First-principles data

HSE06+D3(BJ) predicts that a 2D sheet of PtV2Se6 in C2/m, No. 12 (2 monolayers) has a vacuum work function of 5.5 eV.
SevenNet-0 (machine-learned potential) predicts that a neutral O-site vacancy (VO) (next to 2 Sn and 1 Zr) in ordered Hf0.5Zr0.5SnO4 in Pm, No. 6 (24-atom supercell, referenced to the pure elements) has an E_f of 3.8 eV.
DFT-r2SCAN gives the (110) facet of CaLa4Zn5 in P4/mmm, No. 123 (slab thickness = 5.2 Å) a mean nearest-neighbour distance of 3.034 Å, a film thickness (nucleus to nucleus) of 2.980 Å and a min. internuclear distance of 3.017 Å.
N12-SX predicts that Ni substituting for Fe in FeAl6 in Cmcm (1 in 4) has a near-Fermi-level density of states (DOS, window half-width ≈ 0.4 eV) of 0.284 states/eV per atom.